First-principles data

Calculations on Si2H6 adsorbed on H/Ge(100)-(2×1) at one H per dimer atom (surface cell area 1.28 nm²) with r²SCAN+rVV10 yield a d_min(Si_molecule–H_surface) of 2.84 Å. Calculations on SiH3Cl adsorbed on Si₀.₅Ge₀.₅(100)-(2×1) slab with one H adsorbed on each atom of the surface dimers (surface cell area 1.22 nm²) with r²SCAN+rVV10 (remark: one random arrangement of the alloy) yield a d_min(Si_molecule–H_surface) of 2.77 Å.